Calculated properties

La8Pt5Au in I-4 by r²SCAN → density of states at the Fermi energy 1.00 per eV per atom
LaZn in Pnma by r²SCAN → density of states at the Fermi energy 0.65 per eV per atom